Simulation summary

According to PBEsol, As2Ga4NSb [I-42m, tetragonal] (remark: without LO-TO splitting) has a highest phonon wavenumber at q = 0 (without LO–TO splitting) of 522 cm⁻¹.

At the HSE12 level, Au6BSn2 [Fm-3m, cubic] (keeping the Ni6BSn2 lattice) shows a theoretical VBM–CBM gap of 0.0 eV.

At the PBEsol level, wurtzite InP [P63mc] (-2.4% uniaxial strain along [11-20], other dimensions held) shows a strain energy Es of 5.301 meV per atom and a σ (uniaxial, tension positive) of -2.834 GPa.

According to PBEsol, CaZn7O8 [P3m1] (+0.75% biaxial strain in the (10-10) plane) has a volume per atom of 12 Å³ per atom.

According to r2SCAN, ε-dititanium nitride has an a of 4.943 Å, a c of 3.028 Å, a calculated density of 4.927 g/cm3 and a nearest-neighbor distance averaged over all atoms of 2.075 Å. In the lab, it shows a = 4.945, c = 3.034 Å (rutile) and a density of 4.913 g/cm³ (X-ray density).

According to PBEsol, In3GaAl2N6 [P3m1] has a min. optical phonon freq. at Γ (imag. as negative) of 53.40 cm⁻¹, a Tr(κL)/3 at 300 K of 53.66 W/mK, a lattice contribution to the thermal conductivity normal to the c axis at 300 K of 67.19 W/mK and a lattice thermal conductivity (κxx + κyy + κzz)/3 at 300 K with one isotope per element of 54.37 W/mK.

At the LDA level, tungsten phosphide (W2P3) [P-6m2, hexagonal] shows a theoretical VBM–CBM gap of 0.0 eV.

According to SevenNet-l3i5 (machine-learned potential), F2OSe2Sr2Zn2 [I4/mmm, tetragonal] has a formation energy per atom of -2.1 eV per atom.

At the TM level, barium iridium oxide (Ba2IrO4) [I4/mmm, tetragonal] (-1% axial strain in the [110] direction) shows a volume per atom of 15 Å³ per atom.

According to BEEF-vdW, the Ti-Ni-Al compound TiNi2Al9 [P-1, triclinic] (remark: doubtful: the cell and its end members may not have kept one structure) has a mixing energy relative to NiAl3 and TiAl3 in the C2/m structure of 56.02 meV per atom.

At the PBEsol level, HgRh2O4 [Fd-3m] shows a min. optical phonon freq. at Γ (imag. as negative) of 73.92 cm⁻¹, a Tr(κL)/3 at 300 K of 7.926 W/mK and a lattice thermal conductivity (κxx + κyy + κzz)/3 at 300 K with one isotope per element of 7.937 W/mK.

At the N12 level, lutetium indium sulfide (LuInS2) [R3m, rhombohedral] shows a theoretical VBM–CBM gap of 0.8 eV.